Calculated properties

* Al_Hf in the TiN(001)/a-HfO2/TiN(001) stack, 8.6×10¹³ cm⁻², site in the amorphous HfO2 3.2 Å from the electrode's outer plane at interface 1, bonded to 1 N and 5 O: DFT (r2SCAN) (remark: one site in one model; the defect moves or rebonds away from this site; includes a wider rearrangement of the stack; not checked against measurements) E_f(EF = electrode Fermi level) vs. fcc Al and hcp Hf 1.01 eV